DFT results

[r2SCAN+rVV10] NiTeSe (Cm): bare plasma frequency ωpl = 3.16 eV, RMS Fermi velocity = 4.47 ×10⁵ m/s, ρ·λ = 23.1 ×10⁻¹⁶ Ω m², lowest plasma frequency ωp = 2.39 eV, ħω_p (max) = 3.62 eV, ρ × λ (best axis) = 17.5 ×10⁻¹⁶ Ω m²
[DFT-r2SCAN] Al₄AuYGe₂ (#166): bare plasma frequency ωpl = 3.92 eV, RMS Fermi velocity = 8.00 ×10⁵ m/s, ρ·λ = 26.3 ×10⁻¹⁶ Ω m², lowest plasma frequency ωp = 2.04 eV, ħω_p (max) = 4.57 eV, ρ × λ (best axis) = 19.2 ×10⁻¹⁶ Ω m²
[DFT-r2SCAN] Pd₃SrAs₂ (#12): bare plasma frequency ωpl = 2.56 eV, RMS Fermi velocity = 3.29 ×10⁵ m/s, ρ·λ = 27.2 ×10⁻¹⁶ Ω m², lowest plasma frequency ωp = 1.97 eV, ħω_p (max) = 3.22 eV, ρ × λ (best axis) = 18.7 ×10⁻¹⁶ Ω m²
[DFT-r2SCAN] Al₂Pt₂Ti (#59): bare plasma frequency ωpl = 3.65 eV, RMS Fermi velocity = 4.25 ×10⁵ m/s, ρ·λ = 16.7 ×10⁻¹⁶ Ω m², lowest plasma frequency ωp = 1.80 eV, ħω_p (max) = 4.42 eV, ρ × λ (best axis) = 11.7 ×10⁻¹⁶ Ω m²
[DFT-r2SCAN] Al₄GaNi₂ (#166): bare plasma frequency ωpl = 6.50 eV, RMS Fermi velocity = 7.90 ×10⁵ m/s, ρ·λ = 9.66 ×10⁻¹⁶ Ω m², lowest plasma frequency ωp = 4.83 eV, ħω_p (max) = 7.19 eV, ρ × λ (best axis) = 8.21 ×10⁻¹⁶ Ω m²
[DFT-r2SCAN] Au₂Pd₂Ca₅ (#64): bare plasma frequency ωpl = 2.96 eV, RMS Fermi velocity = 3.85 ×10⁵ m/s, ρ·λ = 23.7 ×10⁻¹⁶ Ω m², lowest plasma frequency ωp = 2.77 eV, ħω_p (max) = 3.07 eV, ρ × λ (best axis) = 21.4 ×10⁻¹⁶ Ω m²
[DFT-r2SCAN] MgNb2Ru5B2 (P4/mbm): bare plasma frequency ωpl = 3.71 eV, RMS Fermi velocity = 3.56 ×10⁵ m/s, ρ·λ = 14.1 ×10⁻¹⁶ Ω m², lowest plasma frequency ωp = 2.64 eV, ħω_p (max) = 5.24 eV, ρ × λ (best axis) = 7.63 ×10⁻¹⁶ Ω m²
[DFT-r2SCAN] AuZr4N3 (P63/mmc): bare plasma frequency ωpl = 3.69 eV, RMS Fermi velocity = 4.50 ×10⁵ m/s, ρ·λ = 17.9 ×10⁻¹⁶ Ω m², lowest plasma frequency ωp = 2.67 eV, ħω_p (max) = 4.11 eV, ρ × λ (best axis) = 14.7 ×10⁻¹⁶ Ω m²
[DFT-r2SCAN] Ti2NbGe2 (P4/mbm): bare plasma frequency ωpl = 3.36 eV, RMS Fermi velocity = 3.84 ×10⁵ m/s, ρ·λ = 17.8 ×10⁻¹⁶ Ω m², lowest plasma frequency ωp = 3.14 eV, ħω_p (max) = 3.76 eV, ρ × λ (best axis) = 13.6 ×10⁻¹⁶ Ω m²
[DFT-r2SCAN] MgTiZn3 (P-1): bare plasma frequency ωpl = 2.53 eV, RMS Fermi velocity = 2.98 ×10⁵ m/s, ρ·λ = 24.8 ×10⁻¹⁶ Ω m², lowest plasma frequency ωp = 2.22 eV, ħω_p (max) = 2.90 eV, ρ × λ (best axis) = 20.1 ×10⁻¹⁶ Ω m²
[DFT-r2SCAN] AgPd₄W (#47): bare plasma frequency ωpl = 5.21 eV, RMS Fermi velocity = 5.69 ×10⁵ m/s, ρ·λ = 10.9 ×10⁻¹⁶ Ω m², lowest plasma frequency ωp = 3.90 eV, ħω_p (max) = 6.64 eV, ρ × λ (best axis) = 7.08 ×10⁻¹⁶ Ω m²
[DFT-r2SCAN] Zr3Cu2Zn (Fd-3m): bare plasma frequency ωpl = 2.32 eV, RMS Fermi velocity = 1.91 ×10⁵ m/s, ρ·λ = 18.6 ×10⁻¹⁶ Ω m²
[DFT-r2SCAN] AlPt₅Zr (#123): bare plasma frequency ωpl = 4.35 eV, RMS Fermi velocity = 6.80 ×10⁵ m/s, ρ·λ = 19.5 ×10⁻¹⁶ Ω m², lowest plasma frequency ωp = 2.94 eV, ħω_p (max) = 4.90 eV, ρ × λ (best axis) = 15.4 ×10⁻¹⁶ Ω m²
[DFT-r2SCAN] IrSr₂Si₂ (#12): bare plasma frequency ωpl = 2.71 eV, RMS Fermi velocity = 4.41 ×10⁵ m/s, ρ·λ = 31.2 ×10⁻¹⁶ Ω m², lowest plasma frequency ωp = 1.79 eV, ħω_p (max) = 3.57 eV, ρ × λ (best axis) = 18.2 ×10⁻¹⁶ Ω m²
[DFT-r2SCAN] RhRuMgGe (#216): bare plasma frequency ωpl = 5.99 eV, RMS Fermi velocity = 8.33 ×10⁵ m/s, ρ·λ = 11.4 ×10⁻¹⁶ Ω m²
[DFT-r2SCAN] CaAgGe2 (P21/m): bare plasma frequency ωpl = 3.85 eV, RMS Fermi velocity = 7.15 ×10⁵ m/s, ρ·λ = 24.5 ×10⁻¹⁶ Ω m², lowest plasma frequency ωp = 3.30 eV, ħω_p (max) = 4.22 eV, ρ × λ (best axis) = 20.3 ×10⁻¹⁶ Ω m²
[DFT-r2SCAN] PtRhNb₂ (#123): bare plasma frequency ωpl = 6.96 eV, RMS Fermi velocity = 6.44 ×10⁵ m/s, ρ·λ = 6.99 ×10⁻¹⁶ Ω m², lowest plasma frequency ωp = 6.86 eV, ħω_p (max) = 7.16 eV, ρ × λ (best axis) = 6.83 ×10⁻¹⁶ Ω m²
[DFT-r2SCAN] Pd₂NiCo (#123): bare plasma frequency ωpl = 6.47 eV, RMS Fermi velocity = 4.68 ×10⁵ m/s, ρ·λ = 7.06 ×10⁻¹⁶ Ω m², lowest plasma frequency ωp = 6.20 eV, ħω_p (max) = 6.99 eV, ρ × λ (best axis) = 5.77 ×10⁻¹⁶ Ω m²
[DFT-r2SCAN] Sn₄Pd₃RhCa₂ (#115): bare plasma frequency ωpl = 4.43 eV, RMS Fermi velocity = 5.57 ×10⁵ m/s, ρ·λ = 15.3 ×10⁻¹⁶ Ω m², lowest plasma frequency ωp = 2.27 eV, ħω_p (max) = 5.18 eV, ρ × λ (best axis) = 11.2 ×10⁻¹⁶ Ω m²
[DFT-r2SCAN] Sn₇Rh₂La₃ (#65): bare plasma frequency ωpl = 3.50 eV, RMS Fermi velocity = 4.71 ×10⁵ m/s, ρ·λ = 20.3 ×10⁻¹⁶ Ω m², lowest plasma frequency ωp = 2.26 eV, ħω_p (max) = 4.08 eV, ρ × λ (best axis) = 15.2 ×10⁻¹⁶ Ω m²
[DFT-r2SCAN] Sn₃P₄ (#12): bare plasma frequency ωpl = 4.80 eV, RMS Fermi velocity = 8.82 ×10⁵ m/s, ρ·λ = 20.2 ×10⁻¹⁶ Ω m², lowest plasma frequency ωp = 2.00 eV, ħω_p (max) = 6.26 eV, ρ × λ (best axis) = 12.0 ×10⁻¹⁶ Ω m²
[DFT-r2SCAN] Ta2Nb6W (P-1): bare plasma frequency ωpl = 6.55 eV, RMS Fermi velocity = 4.98 ×10⁵ m/s, ρ·λ = 6.29 ×10⁻¹⁶ Ω m², lowest plasma frequency ωp = 6.29 eV, ħω_p (max) = 6.75 eV, ρ × λ (best axis) = 6.00 ×10⁻¹⁶ Ω m²
[r2SCAN+rVV10] CrSiTe₄ (#12): bare plasma frequency ωpl = 2.83 eV, RMS Fermi velocity = 5.53 ×10⁵ m/s, ρ·λ = 35.3 ×10⁻¹⁶ Ω m², lowest plasma frequency ωp = 1.30 eV, ħω_p (max) = 3.49 eV, ρ × λ (best axis) = 23.3 ×10⁻¹⁶ Ω m²
[DFT-r2SCAN] Pd₂Ni₂Zr₂HfAs₄ (#6): bare plasma frequency ωpl = 0.99 eV, RMS Fermi velocity = 2.40 ×10⁵ m/s, ρ·λ = 127 ×10⁻¹⁶ Ω m², lowest plasma frequency ωp = 0.75 eV, ħω_p (max) = 1.14 eV, ρ × λ (best axis) = 93.2 ×10⁻¹⁶ Ω m²